Calculated properties

| Crystal | Space group | System | Functional | Result |
|---|---|---|---|---|
| tetragonal YNi2Ge2 | P4/nmm, #129 | - | r2SCAN+rVV10 | density of states within about 0.2 eV of the Fermi energy 0.521 states/eV per atom |
| cubic Ba6SnO8 | Fm-3m, #225 | constrained to the Sr6SnO8 lattice | DFT (r2SCAN) | average nearest-neighbour interatomic distance 2.330 Å; mean distance between the barium site and the 6 closest atoms 2.565 Å |